Calculated properties

At the r2SCAN level, a Zn atom (bonded to 4 O at 1.93 to 2.25 Å) in In-Ga-Zn oxide (amorphous, 1:1:4 metal atomic ratio) (defect-free, melt-quenched sample 2) (remark: such values missed their lab check; a learned potential made the glass) shows a QCC C_Q for Zn-67 of 27.5 MHz and an EFG tensor asymmetry of 0.32. At the scalar-relativistic PBE0 level, an isolated neutral B–Ar atom pair (lowest state found, E(AB) − E(A) − E(B)) (remark: not checked against measurements) shows a two-body interaction energy at 0.7 Å separation of 114.3 eV, a two-body interaction energy at 0.8 Å separation of 73.33 eV, a two-body interaction energy at 0.9 Å separation of 46.07 eV, a two-body interaction energy at 1 Å separation of 28.84 eV, a two-body interaction energy at 1.1 Å separation of 18.21 eV and a two-body interaction energy at 1.2 Å separation of 11.71 eV. According to r2SCAN, V_O with added S near the a-SiO$_{2}$/a-InGaZnO$_{4}$ interface (model 2) (1.3 Å into the a-InGaZnO$_{4}$ from interface 2) (remark: one site in one model; the glass itself may hold the carrier; includes a wider rearrangement of the stack; its depth differs with its charge; the same calculation in HSE06 missed its lab check) has a thermodynamic charge-state transition energy (+2/0) measured from the valence band top of amorphous InGaZnO$_{4}$ of 1.09 eV. At the r2SCAN level, a hydrogen interstitial defect complexed with a carbon dopant on an oxygen site in monoclinic HfO$_{2}$ (P2$_{1}$/c) (oxygen site having 3 hafnium neighbours, mean distance 2.08 Å, excess of spin-up over spin-down worth 1 μB at charge +2 and 0 μB at charge +1) (remark: it has rearranged away from the named sites; one charge is never the lowest (negative U); the host also self-traps holes; such barriers missed their lab check, and real ones can be far lower) shows a hole capture barrier E$_{b}$ (classical, CCD, initial charge state q = +1) of 0.11 eV and a non-radiative hole-capture barrier by Marcus theory, starting from charge state +1 of 0.10 eV. At the transition-state theory on optB88-vdW//r2SCAN+rVV10 level, the reaction ZrCp(NMe2)3 → C11H22N3Zr* + H* (by C-H scission; ZrCp(NMe2)3 = (cyclopentadienyl)tris(dimethylamido)zirconium) on bare tungsten(110) (cell footprint 1.13 nm², gas pressure set to 10 Pa) (remark: r2SCAN+rVV10 missed its lab check on sticking probabilities; crowded by its periodic images) shows a decadic logarithm of the reverse reaction rate constant, k in s⁻¹, at 250 °C of 3.1 and a log10 of the probability of reaction per gas-surface collision at 250 °C of 0.0. According to ωB97M-V//ωB97X-D3(BJ), the gas-phase dissociation Nb(NtBu)(NEt2)3⁻ → Nb(NtBu)(NEt2)2⁻ + NEt2 (remark: not checked against measurements) has a dissociation energy at 0 K of 3.14 eV. According to one-shot HSE06 on r2SCAN+rVV10 orbitals and geometries, c-CeO$_{2}$(110) (fluorite, Fm-3m, free-standing slab, 8 cation layers) (bare slab subjected to a biaxial strain of -2%) (remark: this method missed its lab check; the k-mesh can miss a band edge) has an ionization energy from the bulk VBM averaged over both surfaces of 5.92 eV. At the transition-state theory on rev-vdW-DF2//r2SCAN+rVV10 level, the reaction RuCpEt(CO)2 → Ru(C5H5)Et(CO)* + CO (RuCpEt(CO)2 = dicarbonyl(cyclopentadienyl)(ethyl)ruthenium) on AlN(0001), with NH2 on three in four of the top Al atoms and NH3 on the rest (1.00 nm² cell, gas at 10 Pa) (remark: this method missed its lab check on sticking probabilities; a lower path may exist; the polar slab has an unscreened field) shows an Arrhenius activation energy for reaction from the adsorbed state (250 °C) of 2.16 eV, a log10(k/s⁻¹) from the adsorbed state at 250 °C of -7.0, a decadic logarithm of the reverse reaction rate constant, k in s⁻¹, at 250 °C of 7.7 and a log10 of the probability of reaction per gas-surface collision at 250 °C of -20.7. According to r2SCAN on r2SCAN+rVV10 geometries, an F atom (bonded to C; F-C 1.36 Å; one of 4 alike) of intact adsorbed hexafluorobutadiene on bare Cu(111) (coverage 1.14 per nm²) has a Bader charge on F in the ground state of -0.66 e, a F Bader charge (core-hole state, incl. hole charge) of 0.03 e, a Bader electrons gained by the adsorbate upon core-hole creation (overestimates the charge transfer) of 0.62 and an initial-state F 1s CLS range over like atoms (max − min) of 0.18 eV. At the r2SCAN on HSE06 geometries level, a molybdenum interstitial defect in diamond cubic Si (Fd$\bar{3}$m) (charge +1, spin 1/2, about C3v symmetry, nucleus: Si with 4 Si at 2.35 to 2.36 Å, 4.5 Å from the atom with the most spin, mean of 6 alike) (remark: sensitive to the k-mesh) shows a spin-up minus spin-down electron count in the atom's Voronoi cell of 0.002 electrons. At the LAK on r2SCAN geometries level, an O atom (bonded to 1 In and 2 Zn; 3.76 Å from the defect) at an O vacancy (charge +2; the missing O was bonded to 1 In, 1 Ga and 1 Zn; nearest metals In at 2.6 Å, Zn at 2.9 Å and Zn at 3.4 Å) in InGaZnO$_{4}$ (amorphous, low density, 5.24 g/cm³) (remark: such values missed their lab check; a learned potential made the glass; includes a lasting rearrangement of the glass) shows a ¹⁷O quadrupole coupling constant (C_Q) of 5.19 MHz. According to r2SCAN+rVV10, the reaction Si-N + HBr → Si-Br + H-N of one molecule with one Si-N bond in amorphous Si$_{2}$N$_{2}$O network (for a single 1.87 Å bond selected for a low-lying final state, target Si attached to 1 O and 3 N, leaving N 3-fold coordinated by Si at 89° and 153° to the bond) (remark: a learned potential made the glass) has a zero-point energy correction to the pre-reaction complex energy (relative to the free gas and the empty glass) of 0.08 eV, a ZPE correction to the barrier measured from the separated reactants (free gas and empty glass) of -0.01 eV and a ZPE-corrected minus uncorrected reaction energy (both measured from the free gas and the empty glass) of 0.19 eV.